Within DFT (r2SCAN), an In atom (neighbours O at 2.10, 2.15, 2.20 and 2.32 Å; nearest metal Zn at 3.15 Å; 2.25 Å from the defect) with the most spin in its sphere at an O vacancy holding one H (charge 0; as H on metal; the missing O was bonded to 1 In, 1 Ga and 1 Zn; nearest metals Zn at 2.1 Å, Ga at 2.2 Å, In at 2.3 Å, Zn at 2.8 Å and In at 3.0 Å) in amorphous InGaZnO4 of low density (5.24 g/cm³) (remark: a learned potential made the glass; this form is never the stable one in HSE06) is found to have a net s spin on the atom (in its PAW sphere) of 0.208 electrons, a net p spin on the atom (in its PAW sphere) of 0.084 electrons and a net d spin on the atom (in its PAW sphere) of -0.001 electrons.